Simulation summary

HSE06 hybrid DFT gives the arsenic-germanium pair (AsC–GeC) in C in Fd3̄m (remark: shallow levels aren't counted) a highest stable charge of 1 e.
HSE06 hybrid DFT gives the magnesium-hydrogen pair (Mg_Al–Hᵢ) in rhombohedral perovskite LaAlO₃ (remark: a level of Mg_Al–H_i may be missing; shallow levels aren't counted) a highest stable charge of 2 e and a lowest stable charge of -2 e.